[GW (G0W0@PBE)] InAlN2 in P3m1, #156: calculated band gap = 1.38 eV; vs experiment: Al0.5In0.5N (alloy, wurtzite, P63mc): optical gap = 2.56 eV (film, sputtered on sapphire, degenerate n-type 10^20-10^21 cm-3, Burstein-Moss shifted)